When V7O13 [P-1] is calculated with r2SCAN, the calculated band gap is 0.00 eV.